DFT results

Formula, Space group, System, Functional, Result
Ta₆Te₅, #63, -, r2SCAN, root-mean-square Fermi velocity 1.87 10⁵ m/s; plasma frequency along a 0.32 eV; plasma frequency along b 0.75 eV; plasma frequency along c 1.96 eV; ratio of the highest to the middle plasma frequency in r2SCAN 2.6
CaNd3Te4, I4/mmm, (100) surface, r2SCAN, surface energy 0.41 J/m2